DFT results

When gaseous Ga(acac)3⁺ (doublet, cation of: tris(acetylacetonato)gallium) is calculated with ωB97X-D3(BJ), the vibrational zero-point energy is 9.264 eV.
When gaseous ScCp2(SH) is calculated with PBE0-D3(BJ), the min. d(Sc-C) (central atom–ligand) is 2.443 Å, the upper end of the range of central Sc to ligand C distances is 2.462 Å, the distance from the central Sc to the ligand S atom is 2.441 Å, the q_IAO of the central Sc is 1.23 e and the net atomic charge of the central scandium atom by Bader partitioning is 1.81 e.
When a Ga atom (bonded to 4 O; 3.69 Å from the defect) at interstitial H (charge -1; as H on metal; nearest metals Zn at 1.7 Å, In at 1.9 Å, In at 3.0 Å, In at 3.3 Å and Ga at 3.4 Å) in amorphous indium gallium zinc oxide with an atomic ratio of In:Ga:Zn = 3:1:1 is calculated with LAK on r2SCAN geometries (remark: such values missed their lab check; a learned potential made the glass; usually not the lowest form at this charge), the C_Q(⁷¹Ga) is 29.2 MHz.
When Mg:HfO₂ in the antipolar Pbca phase, 3.12 cation% Mg, with compensating V_O on 1.56% of O sites (-1% biaxial strain relative to the polar phase's (001) plane, lowest-energy orientation for this phase, one Hf₃₁MgO₆₃ SQS cell) is calculated with r2SCAN+rVV10 (remark: not checked against measurements), the smallest pseudocubic lattice constant is 4.965 Å, the pseudocubic lattice parameter bpc, with apc ≤ bpc ≤ cpc is 5.082 Å and the length of the longest pseudocubic cell edge is 5.171 Å.
When Co on B's site in cubic BAs [F-43m] (charge -1, 3 unpaired electrons, no free-carrier scattering, 1e20 defects/cm³, 300 K, relaxation-time approximation) is calculated with PBEsol (partly with r2SCAN force constants) + T-matrix and Boltzmann transport (remark: the same calculation in r2SCAN missed its lab check on dopants that give free carriers; leaves out scattering by the defect's spin or reorientation; from a small supercell, whose images affect the defect strongly), the frequency at which the cumulative κL reaches 50% of its total is 3.7 THz and the mean free path below which phonons carry 50% of the heat is 230 nm.
When HCHO(ads) → CH₂(ads) + O(ads) on the Pt(111) surface is calculated with harmonic transition-state theory on r2SCAN+rVV10//rev-vdW-DF2 (remark: the same calculation in rev-vdW-DF2 missed its lab check on barriers), the log10 k_fwd (s⁻¹) at 200 °C is -2.5, the log10 k_fwd (s⁻¹) at 300 °C is 0.3, the log10 k_fwd (s⁻¹) at 400 °C is 2.2, the log10 of the reverse rate coefficient in s⁻¹ per surface site at 300 °C, for unit coverages of the reacting species is 0.6 and the reactive sticking coefficient at 300 °C (log10) is -8.7.
We ran r2SCAN meta-GGA on a Ga atom (bonded to 4 O; 3.70 Å from the defect) at an O vacancy holding two H (charge 0; as two H on metals; the missing O was bonded to 1 Ga and 3 Zn; nearest metals Ga at 1.9 Å, Zn at 2.0 Å, Zn at 2.0 Å, Zn at 2.3 Å and Ga at 3.4 Å) in amorphous indium gallium zinc oxide with an atomic ratio of In:Ga:Zn = 1:3:6 (remark: such values missed their lab check; a learned potential made the glass) and found that its C_Q(⁷¹Ga) is -15.2 MHz and its quadrupolar asymmetry is 0.86.
We ran r2SCAN+rVV10 on t-HfO₂(100) (space group P42/nmc) between Ti-terminated TiN(111) electrodes in short circuit (8 cation planes thick, clamped to the polar phase's lattice, pseudocubic indices, fourfold axis in the plane along the polar phase's long axis, rock-salt TiN strained to fit the film, abrupt single-domain model) (remark: not checked against measurements) and found that its magnitude of the film's internal electric field along the surface normal is 0.0 MV/cm.
We ran transition-state theory on HSE06-D3(BJ)//r2SCAN+rVV10 on the reaction [C2H3O2]* + MoCl5 → Cl* + [C2H3O2]MoCl4* at a full inhibitor layer of acetic acid (bound by AcOH + OH* → C2H3O2* + H2O; 5.7 per nm²) on OH-terminated wz-CoO(0001), 5.7 bridge-bonded OH per nm², a model for cobalt's native oxide (10 Pa gas pressure, 1.40 nm² cell) (remark: not checked against measurements; from a constrained structure, not a true saddle; its electronic state is in doubt; other bonds change too; the adsorbed precursor is ionized, so this holds only at about one per cell; the product can fall back, so it assumes a further step that takes 1 s; with estimated vibrations) and found that its log10 of the site-normalised net rate (s⁻¹) at 250 °C, parallel reactions not considered is -12.4, its log10 of the site-normalised net rate (s⁻¹) at 400 °C, parallel reactions not considered is -12.6 and its log10 of the site-normalised net rate (s⁻¹) at 550 °C, parallel reactions not considered is -12.7.
We ran r2SCAN+rVV10 on r2SCAN geometries on an extra Ru atom in hydrogenated amorphous silicon carbide (SiC:H) with 42% H (mean over cells' lowest sites) (remark: not checked against measurements; the glass is a bond-switching model) and found that its (+/0) thermodynamic transition level above the valence band edge is 0.06 eV and its (0/-) thermodynamic transition level above the valence band edge is 2.18 eV.
When the band of the antisymmetric Si-O stretch of OH bonded to Si (mixed with the bend of OH bonded to Si; motion of the slab's own bonds; one mode per cell) at the reacting site after the step O-H* + SiMe3Cl → O-SiMe3* + HCl on OH-terminated amorphous SiO₂ (4.1 OH nm⁻²) (supercell cross-section 1.5 nm²) is calculated with GGA-PBEsol (remark: one small patch, and a learned potential made the glass; the product may have lower forms), the mean bond length ⟨r⟩ of the stretching bonds is 1.614 Å.
When an O vacancy near the interface of SiO₂ on Si₀.₇₅Ge₀.₂₅(001) at the in-plane lattice constant of Si (0.9 Å into the Si0.75Ge0.25 from interface 1, total charge 0, reaction: Si-Si + H2O → Si-OH + H-Si) is calculated with r2SCAN + transition-state theory with a kT/h prefactor (remark: one path at one site in one model; not checked against measurements), the order of magnitude, log10(k/s⁻¹), of the forward rate with zero-point vibrational energy correction at 125 °C is 2.3, the order of magnitude, log10(k/s⁻¹), of the forward rate with zero-point vibrational energy correction at 400 °C is 6.9, the log10 of the ZPE-corrected reverse rate constant in s⁻¹ at 125 °C is -7.4 and the log10 of the ZPE-corrected reverse rate constant in s⁻¹ at 400 °C is 1.2.
We ran LAK on r2SCAN geometries on a Zn atom (bonded to 3 O; 3.84 Å from the defect) at an O vacancy (charge +2; the missing O was bonded to 1 In, 1 Ga and 1 Zn; nearest metals In at 2.3 Å, Zn at 2.5 Å, Ga at 2.7 Å, In at 3.4 Å and In at 3.5 Å) in amorphous indium gallium zinc oxide with an atomic ratio of In:Ga:Zn = 1:1:4 (remark: such values missed their lab check; a learned potential made the glass) and found that its ⁶⁷Zn quadrupole coupling C_Q (eQV_zz/h) is 53.8 MHz.
When a Si dangling bond (backed by three Si, a model of the Pb1 centre) near the interface of SiO2 on Si(001) (model 2) (1.1 Å into the Si from interface 2, total charge 0, reaction: Si• + H2 → Si-H + H) is calculated with RPBE + transition-state theory with a kT/h prefactor (remark: one path at one site in one model; the released atom ends up bonded, not free; the same calculation in HSE06 missed its lab check), the order of magnitude, log10(k/s⁻¹), of the forward rate with zero-point vibrational energy correction at 125 °C is 2.9, the order of magnitude, log10(k/s⁻¹), of the forward rate with zero-point vibrational energy correction at 400 °C is 7.2, the log10 of the ZPE-corrected reverse rate constant in s⁻¹ at 125 °C is 7.8 and the log10 of the ZPE-corrected reverse rate constant in s⁻¹ at 400 °C is 10.1.
We ran optB88-vdW//rev-vdW-DF2 on the reaction AlH2(N(CH3)3)* → AlH2* + N(CH3)3* on Ru(0001) (remark: the same calculation in rev-vdW-DF2 missed its lab check) and found that its forward activation barrier from the adsorbed reactant is 1.25 eV.
We ran r2SCAN-D4//ωB97X-D3(BJ) on the product complex of the gas-phase abstraction NbH3Cp2 + OH → NbH2Cp2 + H2O (calculated as a doublet) (remark: not checked against measurements) and found that its ΔH_298 with respect to the isolated reactants is -249.4 kJ mol⁻¹.
When an adsorbed layer of CH₃ on Si-terminated Mo₅Si₃(110) (cell cross-section 1.01 nm^2) is calculated with r2SCAN+rVV10//rev-vdW-DF2 (remark: not checked against measurements; a forced packing, past saturation), the coverage-averaged adsorption energy at 11.9/nm², per adsorbate, negative when stable is -1.48 eV.
When BMe3 adsorbed on bare NiSi(010), in the setting Pnma, whose b is the shortest axis (coverage 0.89 per nm², intact) is calculated with r2SCAN+rVV10 (remark: the thin slab distorts; the surface is metastable, as it has a lower form), the E_def,surf is 0.16 eV, the adsorbate deformation energy is 1.40 eV, the interaction energy between the deformed adsorbate and the deformed surface is -2.22 eV and the change in nonlocal dispersion energy on adsorption is -0.46 eV.
When a Si atom (bonded to 4 Cl, and to N of the surface) of intact adsorbed SiCl4 on bare β-Si3N4(0001) (coverage 0.67 per nm²) is calculated with HSE06 ΔSCF on r2SCAN+rVV10 geometries (remark: its lab check passed, but had no case like this; the surface is metastable, as it has a lower form; at best metastable, as a reacted form is lower; less sure, as electrons probably drifted into a level that the hole pulls down), the Si 2p3/2 BE (vs. E_vac of the adsorbate-free surface, one-point calibration to experiment) is 110.15 eV and the ΔBE(Si 2p3/2) vs. the substrate peak is 3.34 eV.
When the breaking of the Ge–H bond in GeH₃-H by aqueous OH⁻ (adduct-free direct alternative to the lowest reaction path identified, at 1 M etchant with 3 more explicit waters) is calculated with r2SCAN-D4/SMD//B3LYP-D4 (remark: this method missed its lab check; ωB97M-V's barriers for Ge and SiGe are far above those from measured etch rates), the Δ‡G at 25 °C (greatest increase from the reactants or any preceding local minimum) is 121.1 kJ mol⁻¹.
When the Moᵢ defect in monoclinic HfO₂ (charge +2, spin 1, about Ci symmetry, nucleus: Hf with 7 O at 2.05 to 2.30 Å and 1 Mo at 2.56 Å, 2.56 Å from the atom with the most spin, mean of 2 alike) is calculated with r2SCAN on HSE06 geometries (remark: hardly checked against measurements for such a metal; the ground state is unsure; the isotropic part lacks core polarization), the isotropic hyperfine coupling constant of ¹⁷⁷Hf is -3.79 MHz and the ¹⁷⁷Hf anisotropic hyperfine parameter b (A∥ = a + 2b) is -0.23 MHz.
We ran PBE0-D3(BJ)/SMD//B3LYP-D4 on the aqueous cleavage of the Si-O bond of Si(OH)2-O in the ring Si(OH)2O(Si(OH)2O) (a cluster model of strained SiO2) by HF with H3O⁺ (associative mechanism, 3 additional explicit waters, preformed etchant complex at 1 mol/L) (remark: this method missed its lab check; a structure keeps a stray imaginary mode) and found that its relative Gibbs energy of TS2 at 25 °C (Si-O cleavage and 3 H transfers, separated reactants set to zero) is 8.1 kJ mol⁻¹.
When the gas-phase reaction SiH3(OMe) → SiH2(OMe) + H is calculated with r2SCAN-D4//PBE0-D3(BJ), the bond dissociation enthalpy at 298 K is 367.2 kJ mol⁻¹.
We ran r2SCAN+rVV10 on Y–Sc co-doped polar o-phase HfO₂ (Pca2_1) with Y on 6.25% and Sc on 6.25% of cation sites, compensated by vacancies on 3.12% of O sites (relaxed lattice parameters and positions (zero stress), one Hf₂₈Y₂Sc₂O₆₂ SQS, no configurational averaging) and found that its cell volume normalized per cation site is 33.48 Å^3 and its average anion off-centring along the polar direction, relative to the fluorite sites is 0.252 Å.